First-principles data

[r²SCAN] ZrPt5 (Cmmm, No. 65): formation energy = -0.8 eV per atom
[r2SCAN with spin–orbit coupling] VFeCoNi (Pmmm, No. 47): orbital moments (spins along b, Co) = 0.048 μB, orbital moments (spins along b, Ni) = 0.000 μB